First-principles data

* amorphous SiO$_2$ film surface with an areal OH density of 4.1/nm², reaction O-[C3H9Si]* + Al(iBu)3 → O-Al(iBu)2* + [C3H9Si]iBu (Al(iBu)3 = triisobutylaluminium) at a full inhibitor layer of (dimethylamino)trimethylsilane (bound by SiMe3(NMe2) + H* → SiC3H9* + C2H7N; 2.8 per nm²), less one molecule per cell,, 1.45 nm² cell: rev-vdW-DF2//r2SCAN+rVV10 (remark: not checked against measurements; includes a rearrangement of the surface; one patch of a glass that a learned potential made; the slab has a lower form) reaction energy (from the separated reactants to the adsorbed products) -0.74 eV, reaction energy (from the separated reactants to the separated products) -0.98 eV
* clean Ru(0001), reaction Hf(NMe2)4 → C8H23HfN4* + H* (by C-H scission; Hf(NMe2)4 = tetrakis(dimethylamido)hafnium) at a full inhibitor layer of (dimethylamino)dimethyl(octyl)silane (bound by SiMe2(nOct)(NMe2) → SiC12H28N* + ½ H2; 1.9 per nm²), less one molecule per cell,, 1.57 nm² cell: optB88-vdW//r2SCAN+rVV10 (remark: not checked against measurements; the inhibitors move aside, over an unknown barrier; the reference layer relaxed to a lower form) reaction energy (from the separated reactants to the adsorbed products) -0.77 eV
* Si$_{0.5}$Ge$_{0.5}$(100) terminated with OH on the Si atom and H on the Ge atom of every dimer, on alternate sides of the row, reaction O-H* + MoCl5 → O-MoCl4* + HCl at a full inhibitor layer of (dimethylamino)trimethylsilane (bound by SiMe3(NMe2) + H* → SiC3H9* + C2H7N; 3.3 per nm²), less one molecule per cell,, 1.22 nm² cell: rev-vdW-DF2//r2SCAN+rVV10 (remark: not checked against measurements; one random arrangement of the alloy) reaction energy (from the separated reactants to the adsorbed products) -0.83 eV, reaction energy (from the separated reactants to the separated products) -0.70 eV
* H-terminated Ge(100)-(2×1), one H per surface dimer atom, reaction Ge-H* + HfCl4 → Ge-Cl* + HfHCl3, 1.28 nm² cell: rev-vdW-DF2//r2SCAN+rVV10 (remark: not checked against measurements) reaction energy (from the separated reactants to the adsorbed products) 0.55 eV, reaction energy (from the separated reactants to the separated products) 1.23 eV, desorption energy of the gaseous product 0.68 eV